First-principles data

Within DFT (PBEsol), tetragonal NiMnBaAs₂ (I-4m2, No. 119) (120° spiral spin structure) is found to have a density of states N(E) averaged over approximately E_F ± 0.4 eV of 0.785 states/eV per atom and a largest on-site spin moment of 2.702 μ_B.

orthorhombic U₄B₃C₅ (Pmm2, No. 25) (uniaxial [100] strain of +3.6%, laterally clamped) was studied in DFT (r2SCAN), where its density of states N(E) averaged over approximately E_F ± 0.4 eV equals 1.252 states/eV per atom, its energy relative to the unstrained structure equals 13.90 meV atom⁻¹ and its uniaxial stress (tension positive) equals 9.987 GPa.

Within DFT (PBEsol), TiNiCo6 (P4/mmm) (P4/mmm order with 67% unlike pairs) is found to have a density of states N(E) averaged over approximately E_F ± 0.4 eV of 1.201 states/eV per atom, a spin polarization near E_F of -55.51 %, a largest on-site spin moment of 1.337 μ_B, a magnetocrystalline anisotropy per atom (positive favours an easy axis over an easy plane) of 0.003 meV atom⁻¹, a MAE per unit volume (positive for easy-axis anisotropy) of 0.042 MJ/m³ and an orbital contribution to the magnetic moment of the most magnetic element of 0.062 μ_B.

Within DFT (r2SCAN), Ti2TaMo5 (P42/mmc) is found to have a density of states N(E) averaged over approximately E_F ± 0.4 eV of 1.039 states/eV per atom.

Within DFT (r2SCAN), MgTi2O4 (Fd-3m) (-1.2% uniaxial strain along [111]) is found to have a density of states N(E) averaged over approximately E_F ± 0.4 eV of 0.585 states/eV per atom, an energy relative to the unstrained structure of 0.941 meV atom⁻¹ and a uniaxial stress (tension positive) of -2.183 GPa.

cubic Sn₃Cr₁₃ (Pm-3m, No. 221) was studied in OFR2 (remark: doubtful), where its density of states N(E) averaged over approximately E_F ± 0.4 eV equals 0.584 states/eV per atom, its spin polarization near E_F equals -73.06 % and its largest on-site spin moment equals 2.905 μ_B.

Within DFT (PBEsol), orthorhombic NiPd₂ (Pnma, No. 62) (nonmagnetic calculation) is found to have a density of states N(E) averaged over approximately E_F ± 0.4 eV of 2.027 states/eV per atom and an energy with respect to the ferromagnetically initialized state of 78.90 meV per Ni atom.

Within rev-vdW-DF2, trigonal SnNb₃S₅Se₃ (P3m1, No. 156) (2 GPa) is found to have a density of states N(E) averaged over approximately E_F ± 0.4 eV of 0.497 states/eV per atom.

tetragonal MgAuPd₂ (P4₂/mmc, No. 131) was studied in SCAN, where its density of states N(E) averaged over approximately E_F ± 0.4 eV equals 0.285 states/eV per atom.

trigonal ordered Sn₁.₅Si₂.₅GeC₃ (P3m1, No. 156) (-0.8% (0001) biaxial strain) was studied in r2SCAN+rVV10, where its density of states N(E) averaged over approximately E_F ± 0.4 eV equals 0.134 states/eV per atom, its energy relative to the unstrained structure equals 1.740 meV atom⁻¹ and its average in-plane stress (tensile positive) equals -2.273 GPa.

rhombohedral Ni₂Co₂RuSi₁₀ (R3m, No. 160) was studied in DFT (LDA), where its density of states N(E) averaged over approximately E_F ± 0.4 eV equals 0.263 states/eV per atom.

orthorhombic TiMo₅Nb₆ (Immm, No. 71) was studied in DFT (PBEsol), where its density of states N(E) averaged over approximately E_F ± 0.4 eV equals 0.889 states/eV per atom.

rhombohedral MoW₂Si₅C₈ (R3m, No. 160) was studied in BEEF-vdW, where its density of states N(E) averaged over approximately E_F ± 0.4 eV equals 0.342 states/eV per atom.

tetragonal Cu₉FeTi₂ (P4/mmm, No. 123) (with the lattice vectors of Ti₂FeNi₉) was studied in DFT (r2SCAN), where its density of states N(E) averaged over approximately E_F ± 0.4 eV equals 0.929 states/eV per atom, its spin polarization near E_F equals -4.41 % and its largest on-site spin moment equals 2.953 μ_B.

Within DFT (r2SCAN), rhombohedral Co₃Ti₄ (R-3, No. 148) is found to have a density of states N(E) averaged over approximately E_F ± 0.4 eV of 0.801 states/eV per atom, a spin polarization near E_F of 35.89 % and a largest on-site spin moment of 1.326 μ_B.

Within MS0, TaW3S4Se4 (Imm2) is found to have a density of states N(E) averaged over approximately E_F ± 0.4 eV of 0.275 states/eV per atom.

Within optB88-vdW, SnMoS4 (Pmma) (-0.8% biaxial strain in the (010) plane) is found to have a density of states N(E) averaged over approximately E_F ± 0.4 eV of 0.339 states/eV per atom.

tetragonal Pd₉MnNb₂ (P4/mmm, No. 123) was studied in hybrid DFT (HSE06), where its density of states N(E) averaged over approximately E_F ± 0.4 eV equals 0.347 states/eV per atom, its spin polarization near E_F equals 24.04 % and its largest on-site spin moment equals 4.572 μ_B.

monoclinic Bi₃La₆PSe₂ (C2/m, No. 12) was studied in DFT (PBEsol), where its density of states N(E) averaged over approximately E_F ± 0.4 eV equals 0.402 states/eV per atom, its G_VRH equals 33.89 GPa, its isotropic Young's modulus in the Voigt–Reuss–Hill (VRH) scheme equals 86.32 GPa, its isotropic Poisson ratio (VRH) equals 0.273, its aggregate compressional wave velocity V_P equals 3.842 km s⁻¹ and its polycrystalline transverse sound velocity equals 2.146 km s⁻¹.

monoclinic Ru₆PdPtSi₄ (Pm, No. 6) was studied in hybrid DFT (HSE06), where its density of states N(E) averaged over approximately E_F ± 0.4 eV equals 0.463 states/eV per atom.

Within r2SCAN+rVV10, orthorhombic RhHfGe (Pnma, No. 62) is found to have a density of states N(E) averaged over approximately E_F ± 0.4 eV of 0.582 states/eV per atom.

Within DFT (PBEsol), MoSn4 (I-42m) is found to have a density of states N(E) averaged over approximately E_F ± 0.4 eV of 0.592 states/eV per atom.

monoclinic Mo₃TiSe₅Te₃ (Cm, No. 8) (+1.5% (100) biaxial strain) was studied in OFR2, where its density of states N(E) averaged over approximately E_F ± 0.4 eV equals 0.403 states/eV per atom.

Within DFT (r2SCAN), Co3PdTe8 (C2/m) is found to have a density of states N(E) averaged over approximately E_F ± 0.4 eV of 0.457 states/eV per atom.

Within DFT (r2SCAN), trigonal ordered Hf₁.₅Zr₃Ti₁.₅FeSe₂ (P31m, No. 157) (1.5 GPa) is found to have a density of states N(E) averaged over approximately E_F ± 0.4 eV of 0.715 states/eV per atom.

Within vdW-DF, monoclinic La₆SbBi₅ (C2/m, No. 12) ([100] axis strained uniaxially by -0.75%) is found to have a density of states N(E) averaged over approximately E_F ± 0.4 eV of 0.193 states/eV per atom.

Mn2Pd4InSn (R-3m) (spins alternating (10-10) planes) was studied in vdW-DF-cx, where its density of states N(E) averaged over approximately E_F ± 0.4 eV equals 0.529 states/eV per atom and its largest on-site spin moment equals 4.058 μ_B.

hexagonal Fe₃U₂Ge (P6₃/mmc, No. 194) was studied in DFT (PBEsol), where its density of states N(E) averaged over approximately E_F ± 0.4 eV equals 1.665 states/eV per atom.

triclinic NbV₅Ta (P-1, No. 2) (20 GPa) was studied in SOGGA11, where its density of states N(E) averaged over approximately E_F ± 0.4 eV equals 1.375 states/eV per atom.

Within DFT (r2SCAN), trigonal TiTa₂Sr₃O₉ (P-3m1, No. 164) ([11-20] axis strained uniaxially by -0.8%) is found to have a density of states N(E) averaged over approximately E_F ± 0.4 eV of 0.228 states/eV per atom, an energy relative to the unstrained structure of 0.610 meV atom⁻¹ and a uniaxial stress (tension positive) of -1.913 GPa.

Within r2SCAN+rVV10, hexagonal Co₆HfGe₆ (P6/mmm, No. 191) (-0.8% (10-10) biaxial strain) is found to have a density of states N(E) averaged over approximately E_F ± 0.4 eV of 0.556 states/eV per atom.

orthorhombic ordered InGaSn₀.₅Ge₀.₅Se₃ (Amm2, No. 38) (+2.25% (001) biaxial strain) was studied in MGGAC, where its density of states N(E) averaged over approximately E_F ± 0.4 eV equals 0.361 states/eV per atom.